Calculated properties

In-Ga-Zn oxide (amorphous, 3:1:1 metal atomic ratio), O atom (bonded to 2 In and 1 Ga; 2.49 Å from the defect) at interstitial H (charge -1; as H on metal; nearest metals Zn at 1.6 Å, Ga at 1.8 Å, In at 3.1 Å, In at 3.3 Å and In at 3.3 Å)
functional: LAK on r2SCAN geometries
remark: such values missed their lab check; a learned potential made the glass; usually not the lowest form at this charge
electric quadrupole coupling constant C_Q of the O-17 nucleus: 5.79 MHz

amorphous In-Ga oxide (In:Ga = 1:5), O atom (bonded to 1 In and 2 Ga; 3.59 Å from the defect) at interstitial H (charge +1; as a hydroxyl; nearest metals Ga at 2.4 Å, Ga at 2.5 Å, Ga at 2.6 Å, Ga at 3.0 Å and Ga at 3.4 Å)
functional: HSE06 on r2SCAN geometries
remark: such values missed their lab check; a learned potential made the glass
electric quadrupole coupling constant C_Q of the O-17 nucleus: 6.23 MHz

amorphous-phase InGaZnO4, O atom (bonded to 2 Ga and 1 Zn; 3.76 Å from the defect) at interstitial H (charge +1; as a hydroxyl; nearest metals Ga at 2.6 Å, In at 2.7 Å, In at 2.7 Å, Ga at 3.0 Å and Zn at 3.4 Å)
functional: LAK on r2SCAN geometries
remark: such values missed their lab check; a learned potential made the glass; includes a lasting rearrangement of the glass
electric quadrupole coupling constant C_Q of the O-17 nucleus: 4.20 MHz

amorphous In-Zn oxide (In:Zn = 2:1), O atom (bonded to 2 In and 2 Zn; 2.83 Å from the defect) at an O vacancy with one H 3.8 Å away (charge -1; as H on metal; the missing O was bonded to 3 In and 1 Zn; the metals nearest to the vacant site are Zn at 1.8 Å, In at 1.8 Å, In at 2.2 Å, Zn at 2.9 Å and In at 3.2 Å)
functional: DFT (r2SCAN)
remark: such values missed their lab check; a learned potential made the glass; it may ionize in a larger cell; metals trap two of the electrons, and in HSE06 such forms are almost never as stable as charge +1
electric quadrupole coupling constant C_Q of the O-17 nucleus: -3.23 MHz
quadrupole asymmetry parameter η: 0.13

amorphous gallium zinc oxide with an atomic Ga:Zn ratio of 1:1, O atom (bonded to 2 Ga and 1 Zn at 1.83 to 2.05 Å) (the higher in coupling of 2 such), quenched structure 5, no defects
functional: LAK on r2SCAN geometries
remark: such values missed their lab check; a learned potential made the glass
electric quadrupole coupling constant C_Q of the O-17 nucleus: 6.04 MHz

amorphous gallium zinc oxide with an atomic Ga:Zn ratio of 5:1, O atom (bonded to 4 Ga at 1.87 to 2.11 Å), quenched structure 5, no defects
functional: r2SCAN with semicore states
remark: such values missed their lab check; a learned potential made the glass
electric quadrupole coupling constant C_Q of the O-17 nucleus: 2.66 MHz

amorphous-phase Ga2O3, O atom (bonded to 3 Ga; 2.91 Å from the defect) at an O vacancy holding one H (charge -1; as H on metal; the missing O was bonded to 3 Ga; nearest metals Ga at 1.9 Å, Ga at 1.9 Å, Ga at 2.0 Å, Ga at 2.6 Å and Ga at 3.2 Å)
functional: DFT (r2SCAN)
remark: such values missed their lab check; a learned potential made the glass; metals trap two of the electrons
electric quadrupole coupling constant C_Q of the O-17 nucleus: 6.79 MHz
quadrupole asymmetry parameter η: 0.39

amorphous gallium zinc oxide with an atomic Ga:Zn ratio of 1:5, O atom (bonded to 4 Zn; 2.61 Å from the defect) at an O vacancy holding one H (charge +1; as H on metal; the missing O was bonded to 4 Zn; nearest metals Zn at 1.6 Å, Zn at 2.0 Å, Zn at 2.1 Å, Zn at 2.9 Å and Zn at 3.5 Å)
functional: DFT (r2SCAN)
remark: such values missed their lab check; a learned potential made the glass
electric quadrupole coupling constant C_Q of the O-17 nucleus: -1.55 MHz
quadrupole asymmetry parameter η: 0.67